Computed values

With DFT (PBEsol), we obtain for Ni substituting for Si at the Σ5 (310)[001] symmetric tilt grain boundary in fluorite CoSi2 (one solute atom per 0.89 nm²) (remark: not checked against measurements) a segregation energy from a substitutional site in bulk CoSi2 (negative if bound) (most stable site) of -1.44 eV.
Calculations on Cl substituting for Co at the coincidence interface of Si-terminated CoSi2(111) with Ti(0001) (substituting for Co 1.6 Å from the interface plane, one solute atom per 0.86 nm², matched at 7:12 surface cells, rotated by 10.9°, Ti strained by -2.2% and -2.2%) with r2SCAN meta-GGA (remark: not checked against measurements; an idealized interface, with no sites tried inside the Ti; the partner has distorted; a lower, rearranged form isn't counted; may depend strongly on the coverage; the host has moments that may be an artifact; the interface was relaxed in a higher electronic state) yield a segregation energy from a substitutional site in bulk CoSi2 (negative if bound) of -0.34 eV.
With r2SCAN+rVV10, we obtain for substitutional Ru at a Si site of the coincidence interface joining Si-terminated CoSi2(111) to two graphene layers (substituting for Si 4.6 Å from the interface plane, one solute atom per 1.10 nm², matched at 3:7 surface cells, rotated by 10.9°, graphene strained by 0.1% and 0.1%) (remark: not checked against measurements; an idealized interface, with no sites tried inside the graphene) a segregation energy from a substitutional site in bulk CoSi2 (negative if bound) of -0.25 eV.
With r2SCAN meta-GGA, we obtain for Ru substituting for Si at the coincidence interface of Si-terminated CoSi2(111) with Ru(0001) (substituting on the most open Si site, one solute atom per 0.86 nm², matched at 7:13 surface cells, rotated by 5.2°, Ru strained by 2% and 2%) (remark: not checked against measurements; an idealized interface, with no sites tried inside the Ru) a segregation energy from a substitutional site in bulk CoSi2 (negative if bound) of 0.29 eV.
With DFT (PBEsol), we obtain for Ru substituting for Si at the coincidence interface of Si-terminated CoSi2(111) with N-terminated WC-type TaN(0001) (one solute atom per 0.86 nm², matched at 7:12 surface cells, rotated by 10.9°, TaN strained by -2.2% and -2.2%) (remark: not checked against measurements; an idealized interface, with no sites tried inside the TaN; a lower structure may exist; the clean interface may be only metastable) a segregation energy from a substitutional site in bulk CoSi2 (negative if bound) (most stable site) of -0.58 eV.
Calculations on Mg substituting for Si at the coincidence interface of Si-terminated CoSi2(111) with β-Si3N4(0001) (one solute atom per 0.49 nm², matched at 4:1 surface cells, rotated by 0°, Si3N4 strained by -1.2% and -1.2%) with RPBE (remark: not checked against measurements; an idealized interface, with no sites tried inside the Si3N4; depends on the coverage, as the cell is narrow) yield a segregation energy from a substitutional site in bulk CoSi2 (negative if bound) (most stable site) of -0.45 eV.